Calculated properties

formula; space group; system; functional; result
strontium magnesium zinc nitride Sr4MgZnN4; Cmmm; V_Sr× (site 2 of 2), 30 atoms per supercell; r2SCANh; "theoretical widest gap near the Fermi level 0.252 eV; theoretical gap between filled and empty levels 0.000 eV; largest spin moment on one atom 0.461 μB"
indium gallium aluminum oxide InGaAl2O6; R3; -; DFT-PBE; "theoretical widest gap near the Fermi level 3.000 eV; theoretical gap between filled and empty levels 3.000 eV"